Computed values

When substitutional N next to substitutional Sb in elemental silicon (charge 0, C3v symmetry) is calculated with r2SCAN, the mean distance from N to 3 Si neighbours (for the defect's N, 64-site cell, one k-point) is 1.840 Å and the net spin moment is 0 μB.